Simulation summary

Q: What does HSE06 ΔSCF on r2SCAN+rVV10 geometries give for a surface O atom (bonded to 2 Hf, and to C of the adsorbate; 0.1 Å above the adsorbate-free surface's top heavy atom) beside intact adsorbed W(CO)6 on clean m-HfO2(-111) (surface coverage 0.76 nm⁻²) (remark: its lab check passed, but had no case like this)?
A: The O 1s BE (vs. E_vac of the adsorbate-free surface, one-point calibration to experiment) is 536.73 eV and the binding energy offset of the oxygen 1s photoemission peak from the substrate's own peak is 1.24 eV.